First-principles data

Within r2SCAN on r2SCAN+rVV10 geometries, a surface Co atom (bonded to 9 Co, and to C of the adsorbate; level with the adsorbate-free surface's top heavy atom; one of 3 alike) beside reacted SiMe3Cl (split into C2H6Si (on Co), CH3 (on Co) and Cl (on Co)) on bare Co(0001) (coverage 1.19 per nm²) (remark: other products may be lower) is found to have a Bader charge of Co (ground state) of 0.12 e, a Bader charge of Co (with the core hole, counting its charge) of -0.01 e, a local spin moment of Co (ground state) of 1.81 μB and a local spin moment of Co (with the core hole) of 0.49 μB.
Within r2SCAN on r2SCAN+rVV10 geometries, a surface Co atom (bonded to 7 Si, and to Cl of the adsorbate; 0.5 Å below the adsorbate-free surface's top heavy atom) beside reacted GeCl4 (split into Cl3Ge (on Co and Si) and Cl (on Co and Si)) on bare CoSi2(111), ending in a Si-Co-Si trilayer (coverage 0.91 per nm²) (remark: other products may be lower) is found to have a Bader charge of Co (ground state) of -0.78 e and a Bader charge of Co (with the core hole, counting its charge) of -0.53 e.